DD-PBE0 on HSE06 geometries gives the F_O–Al_Hf center in ferroelectric orthorhombic HfO2 (charge -1, spin 1/2, on the O site with 3 Hf at a mean 2.10 Å, about C1 symmetry, nucleus: Hf with 7 O at 2.06 to 2.27 Å, 3.46 Å from the atom with the most spin) (remark: this charge is never the stable one; the electron may be partly the host's own) a net spin on the atom (in its Voronoi cell) of 0.061 electrons. PBEsol predicts that the band of the Si-O stretch of OH bonded to Si (mixed with the Si-O stretch of O bonded to Ru and Si; the higher in wavenumber of 2 such; one mode per cell) at the reacting site before the step O-H* + O-Ru(EtCp)* → (O)2Ru* + EtCpH (earlier: Ru(EtCp)(dmpd) binds at O-H and loses dmpd as Hdmpd; dmpd = 2,4-dimethylpentadienyl) on amorphous SiO2 surface with 4.1 OH groups per nm² (1.5 nm² per periodic cell) (remark: such values missed their lab check in r2SCAN+rVV10; one small patch, and a learned potential made the glass) has a harmonic wavenumber of 1046 cm-1. rev-vdW-DF2 gives SiF* → F* + Si* on Rh(100) a F-Si distance in the transition state (breaking bond) of 2.56 Å, a magnitude of the transition state's imaginary frequency (rigid slab) of 140 cm-1, a net Bader charge on the adsorbate in the transition state of 0.25 e and a zero-point correction to the forward barrier of -0.04 eV. ωB97M-V//ωB97X-D3(BJ) predicts that the gas-phase dissociative electron attachment e⁻ + MoCl2(NCMe)2 → MoCl(NCMe)2⁻ + Cl (NCMe: acetonitrile) (remark: not checked against measurements) has a thermochemical threshold energy at 0 K of 1.81 eV. r2SCAN+rVV10 on rev-vdW-DF2 geometries predicts that an ordered monolayer of the phosphonic acid C10H6F17O3P (R-PO(OH)2 → RPO3H* + H*, R = 1H,1H,2H,2H-perfluorodecyl, H* on a surface anion) on bare rutile TiO2(110) (molecular coverage 2.09 nm⁻², 2 per periodic cell) (remark: this kind of calculation missed its lab check; sensitive to the slab's thickness; such changes were mostly too negative) has a change in work function on coating (the step in the vacuum level, with no band bending) of -0.07 eV. transition-state theory on rev-vdW-DF2//r2SCAN+rVV10 gives the reaction OMe* → O* + CH3* (ligand's decomposition on a metal; following MeOH → OMe* + H) on uncovered Co(0001) surface (in-plane supercell area 0.84 nm²) (remark: not checked against measurements) a log10 of the rate constant of crossing the barrier in s⁻¹ (100 °C) of -4.1, a log10 of the rate constant of crossing the barrier in s⁻¹ (200 °C) of -0.4, a log10 of the rate constant of crossing the barrier in s⁻¹ (300 °C) of 2.0 and a log10 of the rate constant of crossing the barrier in s⁻¹ (400 °C) of 3.7. PW6B95-D3(BJ)//ωB97X-D3(BJ) predicts that the reactant complex of the gas-phase abstraction Ru(MeCp)2 + H → Ru(cyclo[C(CH2)CHCHCHCH])(MeCp) + H2 (2S+1 = 2) (remark: not checked against measurements) has an enthalpy at 298 K relative to the separated reactants of 0.7 kJ/mol. PBE0-D3(BJ)//ωB97X-D3(BJ) gives the gas-phase ligand exchange CrO2Cl2 + SiH3N(CH3)2 → CrO2(N(CH3)2)Cl + SiH3Cl (remark: not checked against measurements) an activation enthalpy at 298 K (from separated reactants, singlet path) of 23.3 kJ/mol. PBEsol gives the band of the bend of OH bonded to two Al and Ti (mixed with the bend of OH bonded to two Al; the 4th highest in wavenumber of 4 such; one mode per cell) at the reacting site after the step O-SiMe3* + TiCl4 → O-TiCl3* + SiMe3Cl (earlier: SiMe3(NMe2) binds at O-H and loses NMe2 as HNMe2) on hydroxylated alpha-Al2O3 (0001) carrying 15.3 × 10¹⁴ bridging OH/cm² (1.4 nm² per periodic cell) (remark: such values missed their lab check in r2SCAN+rVV10; the product may have lower forms) a harmonic wavenumber of 848 cm-1. transition-state theory on RPBE//r2SCAN+rVV10 gives the etch step (*Si)(*SiH)2SiCl + HF(g) → (*Si)(*SiH)SiClF + *SiH2 (HF breaking the Si-Si chain bond) on Si(110) with a single hydrogen atom chemisorbed on each first-layer silicon atom (A_cell = 1.25 nm²) (remark: r2SCAN+rVV10 missed its lab check on barriers) a log10 of the rate of crossing the barrier in s⁻¹ (from the gas at 1 Torr, per free site, 25 °C) of -33.3, a log10 of the rate of crossing the barrier in s⁻¹ (from the gas at 1 Torr, per free site, 250 °C) of -17.8 and a log10 of the rate of crossing the barrier in s⁻¹ (from the gas at 1 Torr, per free site, 600 °C) of -9.4. r2SCAN gives Bi_Si in Si2N2O (No. 36) (μ_tot(q = +1) = 0 μB, μ_tot(q = 0) = 1 μB) a mass-weighted displacement ΔQ between the charge states (+1/0) of 3.63 amu^½ Å and a largest displacement of an atom between the charge states (+1/0) of 0.35 Å. TASK on r2SCAN geometries predicts that Sn-doped BP (F-43m, 6.25% of B sites substituted, 2.7×10²¹ cm⁻³) (periodic neutral impurities, r2SCAN lattice of the undoped host, spin-orbit coupling neglected) (remark: the same calculation in HSE06 missed its lab check) has a computed change in the band gap (undoped host with as many electrons in jellium) of -0.038 eV, an optical effective mass (undoped host with as many electrons in jellium) of 0.416 m_e and a unscreened plasma energy (undoped host with as many electrons in jellium) of 2.98 eV. rev-vdW-DF2//r2SCAN+rVV10 gives a neutral Ga atom on Si's site in otherwise bare Si(001)-2×1 surface with a full top layer of As atoms (in-plane supercell area 2.36 nm²) (remark: r2SCAN+rVV10 missed its lab check; includes a rearrangement of the surface) a segregation energy from the ninth atomic layer to the third atomic layer (under a dimer row) (negative if favourable) of 0.17 eV. rev-vdW-DF2 gives the gallium adatom on graphene (remark: the same calculation in r2SCAN+rVV10 missed its lab check on barriers) a hopping diffusion barrier in the easiest direction of 0.090 eV. HSE06 on r2SCAN geometries predicts that a Ga atom (bonded to 4 O; 3.10 Å from the defect) at interstitial H (charge +1; as a hydroxyl; nearest metals Ga at 2.3 Å, Ga at 2.8 Å, Ga at 2.9 Å, Zn at 2.9 Å and Ga at 3.1 Å) in non-crystalline Ga-Zn oxide of metal composition Ga:Zn = 5:1 (remark: such values missed their lab check; a learned potential made the glass; the sign means little, as η is near 1) has a quadrupole coupling C_Q of ⁷¹Ga of -16.4 MHz. r2SCAN gives Ir_Sn in rutile SnO2 (No. 136) (lowest-energy configuration for each charge state) (remark: the supercell may bias an open shell's anisotropy; not checked against measurements) a lowest principal value of the elastic dipole (positive if it expands the crystal) (charge +2, Fermi level at the valence band top) of -9.1 eV, a middle principal value of the elastic dipole (positive if it expands the crystal) (charge +2, Fermi level at the valence band top) of -4.7 eV and a highest principal value of the elastic dipole (positive if it expands the crystal) (charge +2, Fermi level at the valence band top) of -2.1 eV.